DFT results

* ZrRhIr2 [P4/mmm, No. 123]: r²SCAN bulk modulus 270 GPa
* TaV2Te6 [C2/m]: r²SCAN+rVV10 bulk modulus 35 GPa
* Ti4VFe3 [P4/mmm, No. 123]: r²SCAN bulk modulus 170 GPa
* BaCe(CO3)2F [R-3m]: r²SCAN+U bulk modulus 77 GPa
* MgB9N [R-3m, No. 166]: r²SCAN bulk modulus 216 GPa
* La2Co2Rh3B4 [Fmmm]: r²SCAN bulk modulus 184 GPa
* Mg2MnTe3 [Cc, No. 9]: r²SCAN+rVV10 bulk modulus 40 GPa
* MoRh4Ir [Cmmm, No. 65]: r²SCAN bulk modulus 293 GPa
* La3Ni3Cu [Cmcm]: r²SCAN bulk modulus 74 GPa
* LaRu [P63/mmc]: r²SCAN bulk modulus 89 GPa
* Ca8In2Ge [C2/m, No. 12]: r²SCAN bulk modulus 28 GPa
* CsLi2BS3 [Pnma, No. 62]: r²SCAN bulk modulus 24 GPa
* Cs2KMoF6 [Fm-3m]: r²SCAN+U bulk modulus 38 GPa
* LaPd2GaGe [P4/nmm, No. 129]: r²SCAN bulk modulus 113 GPa
* perovskite KMgH3: r²SCAN bulk modulus 38 GPa
* RbBa2(N3)5 [P2/c, No. 13]: r²SCAN bulk modulus 33 GPa
* BiFe(SeO3)3 [P212121]: r²SCAN+U bulk modulus 45 GPa
* La3Te2S [C2/m, No. 12]: r²SCAN+rVV10 bulk modulus 66 GPa
* CuIn5Se8 [F-43m]: r²SCAN+rVV10 bulk modulus 65 GPa
* W2AlSi3 [P4mm, No. 99]: r²SCAN bulk modulus 217 GPa
* Sr2Rh3PtGe4 [P-4m2, No. 115]: r²SCAN bulk modulus 113 GPa
* Ni9RhPt2 [P4/mmm, No. 123]: r²SCAN bulk modulus 222 GPa
* Sc4Al3 [P6/mmm]: r²SCAN bulk modulus 76 GPa
* KMo2O2Cl7 [C2/c]: r²SCAN+U+rVV10 bulk modulus 14 GPa
* Mg2Al [P-62m, No. 189]: r²SCAN bulk modulus 51 GPa
* Sr6TeSe3S2 [C2/m]: r²SCAN+rVV10 bulk modulus 46 GPa
* Sr2Au3ZnGe4 [P-4m2]: r²SCAN bulk modulus 78 GPa
* Ca4SnP [P4/mmm, No. 123]: r²SCAN bulk modulus 40 GPa
* Sr2PdGa3 [Pmm2, No. 25]: r²SCAN bulk modulus 50 GPa
* NiRh3Zn4 [P4/mmm, No. 123]: r²SCAN bulk modulus 189 GPa
* Ca2MgScSe4 [P2/m, No. 10]: r²SCAN bulk modulus 63 GPa
* CuIrS2 [C2/m, No. 12]: r²SCAN bulk modulus 123 GPa